First-principles data

Calculations on the (001) surface of Li2MnCoAs2 in P-4m2 (6.2 Å film) with PBE (remark: doubtful) yield a work function of 2.85 eV.

Calculations on a (110) slab of AlN in Fm-3m, #225 (film 4.3 angstroms in thickness) with PBE+D3(BJ) yield a work function of 4.36 eV. When AlN (P63mc) is measured, the work function is 4.7 eV.

With PBE, we obtain for a (11-20) slab of ScVC2 in R-3m, #166 (film 7.7 angstroms in thickness) a work function of 3.82 eV.

With HSEsol, we obtain for a thin film exposing the (001) face of Co3Se4 (thickness ≈ 11 Å, S substituted for the outermost Se) (remark: doubtful: this k-mesh is coarse for a metal) a work function of 5.50 eV.